| Crystal | Symmetry | Case | Method | Largest wavenumber from the one-atom partial Hessian (rest of the lattice frozen) [cm^-1] |
|---|---|---|---|---|
| C | Fd-3m, #227 | N–Si defect pair (N_C–Si_C), charge 0, Cs symmetry, atom: the defect's N, with 2 C and 1 Si as neighbours | RPBE at r²SCAN's lattice | 1056 |
| 4H-SiC | P63mc, #186 | defect pair of S on the C site and vanadium on the Si site, 4H polytype, charge +3, C3v symmetry, atom: the defect's S, with 3 Si and 1 V as neighbours | PBEsol at r²SCAN's lattice | 387 |